DFT results

cubic La3 Sb1 (111) (#221), thickness t = 8.5 Å
functional: PET-OMAD-S (machine-learned potential)
surface formation energy: 0.59 J/m^2

monoclinic C3 Si1 Ta2 W2 (010) (#12), thickness t = 6.1 Å
functional: HSE12s
remark: doubtful: it includes the strain energy of another functional's geometry
surface formation energy: 2.50 J/m^2

trigonal Ga2 Si2 Sr1 (11-20) (#164), thickness t = 6.3 Å
functional: HSE
remark: doubtful: it includes the strain energy of another functional's geometry
surface formation energy: 0.73 J/m^2

orthorhombic Al1 In1 N2 (010) (#33), thickness t = 6.6 Å
functional: r²SCAN
surface formation energy: 1.94 J/m^2

rhombohedral Cs1 F6 Pt1 (11-20) (#166), thickness t = 4.0 Å
functional: GGA-PBEsol
surface formation energy: 0.08 J/m^2

hexagonal La1 Pd1 Sn1 (10-10) (#189), thickness t = 13.1 Å
functional: r²SCAN
surface formation energy: 1.11 J/m^2

orthorhombic C5 Hf3 Ti2 (010) (#71), thickness t = 6.8 Å
functional: r²SCAN
surface formation energy: 1.81 J/m^2

Fe4PtNi (Pmmm), (110) surface, 4.2 Å film
functional: PET-OMat-S (machine-learned potential)
remark: doubtful
surface formation energy: 1.90 J/m^2

monoclinic In4 La3 Mg2 (010) (#12), thickness t = 5.0 Å
functional: HSE
remark: doubtful: it includes the strain energy of another functional's geometry
surface formation energy: 0.93 J/m^2

rhombohedral Al2 Ga3 P3 Sb2 (11-20) (#160), thickness t = 4.0 Å
functional: LDA
remark: doubtful: it includes the strain energy of another functional's geometry
surface formation energy: 0.61 J/m^2

monoclinic Cr1 Ir1 Ni1 (010) (#11), thickness t = 4.2 Å
functional: vdW-DF-cx
remark: doubtful: it includes the strain energy of another functional's geometry
surface formation energy: 3.08 J/m^2

monoclinic Fe2 Pd8 Sb1 (100) (#12), thickness t = 20.0 Å
functional: HSE03
remark: doubtful: it includes the strain energy of another functional's geometry
surface formation energy: 1.56 J/m^2

TaW2Mo (P4mm), (110) surface, 4.5 Å film
functional: r2SCAN+D3(BJ)-ATM
surface formation energy: 3.49 J/m^2

tetragonal Mo1 N1 Ta1 (110) (#129), thickness t = 6.5 Å
functional: HSE
remark: doubtful: it includes the strain energy of another functional's geometry
surface formation energy: 2.68 J/m^2

Hf3Si2 (P4/mbm), (100) surface, 7.0 Å film
functional: BEEF-vdW
remark: doubtful: it includes the strain energy of another functional's geometry
surface formation energy: 2.49 J/m^2

trigonal Be2 Mg1 P2 (10-11) (#164), thickness t = 14.0 Å
functional: SCAN
remark: doubtful: it includes the strain energy of another functional's geometry
surface formation energy: 0.62 J/m^2

monoclinic yttria (001), thickness t = 22.5 Å
functional: r²SCAN
surface formation energy: 2.45 J/m^2
lab value: Y2O3 (monoclinic, C2/m): mean surface energy 2.78 J/m² (surface enthalpy)

hexagonal vanadium digermanide (11-20) (#180), thickness t = 4.0 Å
functional: BEEF-vdW
remark: doubtful: it includes the strain energy of another functional's geometry
surface formation energy: 1.13 J/m^2

monoclinic Bi3 P1 S3 (010) (#11), thickness t = 4.1 Å
functional: PBEsol+D3(BJ)
remark: doubtful: it includes the strain energy of another functional's geometry
surface formation energy: 0.56 J/m^2

tetragonal B1 Ca1 N3 Sr2 (110) (#123), thickness t = 5.2 Å
functional: rev-vdW-DF2
remark: doubtful: it includes the strain energy of another functional's geometry
surface formation energy: 0.65 J/m^2

trigonal Ba1 Ge1 O6 Os1 (11-20) (#149), thickness t = 10.3 Å
functional: r2SCAN+rVV10
remark: doubtful: it includes the strain energy of another functional's geometry
surface formation energy: 0.64 J/m^2

monoclinic Bi1 Fe1 Sc4 (010) (#15), thickness t = 12.4 Å
functional: r²SCAN
surface formation energy: 0.65 J/m^2

CoCu2 (P2/m), (001) surface, 18.5 Å film
functional: optB88-vdW
remark: doubtful: it includes the strain energy of another functional's geometry
surface formation energy: 2.21 J/m^2

L12 Ni₃Fe (311), thickness t = 4.2 Å
functional: EAM (force field)
surface formation energy: 2.05 J/m^2